Calculated properties

| formula | case | theory | remark | result |
|---|---|---|---|---|
| α-cristobalite SiO₂(101) with 4.9 Q3 silanols (single Si-OH) per nm² | reaction O-Hf(C5H5)(NMe2)2* + H2O → O-Hf(NMe2)2(OH)* + CpH (co-reactant's ligand exchange; following O-H* + HfCp(NMe2)3 → O-Hf(C5H5)(NMe2)2* + HNMe2; the grafted Hf is bonded to one O of the surface), 1.63 nm² supercell | transition-state theory on ωB97M-V//r2SCAN+rVV10 | r2SCAN+rVV10 missed its lab check on barriers; a higher saddle may lie on the way | base-10 logarithm of the per-site rate (s⁻¹, per free site) of barrier crossing from the gas at 1 Torr and 100 °C -3.4; base-10 logarithm of the per-site rate (s⁻¹, per free site) of barrier crossing from the gas at 1 Torr and 200 °C -2.2; base-10 logarithm of the per-site rate (s⁻¹, per free site) of barrier crossing from the gas at 1 Torr and 300 °C -1.4; base-10 logarithm of the per-site rate (s⁻¹, per free site) of barrier crossing from the gas at 1 Torr and 400 °C -0.8; lg(k/s⁻¹), adsorbed state → TS, at 100 °C -1.0; lg(k/s⁻¹), adsorbed state → TS, at 200 °C 2.0 |
| Si(100)-(2×1), with one Cl on each dimer atom | etch step (*Si)GeCl3 + Cl(g) → *Si• + GeCl4(g) (Cl• breaking the last Ge-Si back bond, from the Ge side; once the site has reacted with 2 Cl2; Ge in place of the reacting Si atom), 1.18 nm² cell | transition-state theory on r2SCAN+rVV10 | this method missed its lab check on barriers; a lower path may exist; includes the strain of a crowded layer; semilocal DFT tends to lower or remove radicals' barriers; without the halogen atom's spin-orbit coupling | log10 of the rate per empty site in s⁻¹ for gas-phase reactant at 1 Torr crossing the barrier at 25 °C 3.1; log10 of the rate per empty site in s⁻¹ for gas-phase reactant at 1 Torr crossing the barrier at 250 °C 3.6; log10 of the rate per empty site in s⁻¹ for gas-phase reactant at 1 Torr crossing the barrier at 600 °C 3.9 |
| Si(001) surface with a 2×1 surface unit cell and H termination | reaction SiHCl3(g) + H* → SiHCl2* + HCl(g) (exchange with a surface group; the two bonds swap partners) at a surface Ge atom next to Ge, 2.36 nm² supercell | transition-state theory on ωB97M-V//r2SCAN+rVV10 with a CCSD(T) cluster correction | not checked against measurements | base-10 logarithm of the per-site rate (s⁻¹, per free site) of barrier crossing from the gas at 1 Torr and 400 °C -10.7; base-10 logarithm of the per-site rate (s⁻¹, per free site) of barrier crossing from the gas at 1 Torr and 600 °C -7.6; base-10 logarithm of the per-site rate (s⁻¹, per free site) of barrier crossing from the gas at 1 Torr and 800 °C -5.7; base-10 logarithm of the per-site rate (s⁻¹, per free site) of barrier crossing from the gas at 1 Torr and 1000 °C -4.3; lg(k/s⁻¹), adsorbed state → TS, at 400 °C -2.2; lg(k/s⁻¹), adsorbed state → TS, at 600 °C 1.3 |